Simulation summary

Formula & Case & Theory & Remark & Shortest bond length Ta-N [Å] & Longest bond length Ta-N [Å] & Bond length Ta-O (to the adsorbate) [Å] \\
\hline
bare cubic TaN(100), distorted & surface Ta atom (bonded to 5 N, and to O of the adsorbate; 0.7 Å below the adsorbate-free surface's top heavy atom; one of 2 alike) beside intact adsorbed hexafluoroacetylacetone (enol), coverage 0.65 per nm² & r2SCAN+rVV10 & the thin slab distorts; the surface is metastable, as it has a lower form & 2.17 & 2.26 & 2.28 \\